DFT results

| compound | space group | theory | nearest neighbours (Sc–Ru) [Å] | nearest neighbours (Sc–Zr) [Å] |
|---|---|---|---|---|
| RuZrSc$_{4}$ | P4/mmm, #123 | DFT-r2SCAN | 2.75 | 3.17 |